Calculations on ZrTaSiGe3 (Pmm2) (1 + 1 superlattice) with DFT (PBEsol) yield a formation energy of -0.4 eV per atom.
With DFT (r2SCAN), we obtain for tetragonal LaIr2AsSi (I4mm) a formation energy of -1.0 eV per atom.
With PET-OMAD-S (machine-learned potential), we obtain for trigonal Cs3RbK2BiAs (P3m1) ((2+2) SL) a formation energy of -0.3 eV per atom.
With PET-OMat-S (machine-learned potential), we obtain for tetragonal YCoFeGe2 (I-4m2) a formation energy of -0.6 eV per atom.
Calculations on orthorhombic VPdPt (Pmmm) ((1+1) SL) with rSCAN (remark: doubtful: it includes the strain energy of another functional's geometry) yield a formation energy of -0.5 eV per atom.
With PET-MAD-S 1.6 (machine-learned potential), we obtain for Sc3CuPt (P2/c) (2 + 2 superlattice) a formation energy of -0.6 eV per atom.
Calculations on tetragonal TiRh2Si (I4/mmm) with vdW-DF-cx (remark: doubtful: it includes the strain energy of another functional's geometry) yield a formation energy of -0.9 eV per atom.
With SevenNet-0 (machine-learned potential), we obtain for hexagonal CaFeRuNi3 (P6/mmm) ((2+2) SL) a formation energy of 0.0 eV per atom.